Computed values

- pristine W(110) compared with an amorphous Si3N4 surface carrying 4.3 NH2 and 4.3 NH groups per nm², initial uptake of Mo(CO)6 after the inhibitor trichloro(propyl)silane (100 Pa; a layer with a one-molecule gap in each cell wherever it stays), precursor at 10 Pa: transition-state theory on r2SCAN+rVV10 (no better than guessing on published processes) (remark: this method missed its lab check on sticking probabilities; first steps on ideal surfaces, not a film's selectivity; one patch of a glass that a learned potential made; the slab has a lower form; this approach missed its lab check on selectivity; uptake on Si3N4 may be too low; uptake on W(110) is rough) log10 of the uptake rate ratio of W(110) to Si3N4 at 150 °C 21.4, log10 of the uptake rate ratio of W(110) to Si3N4 at 250 °C 18.1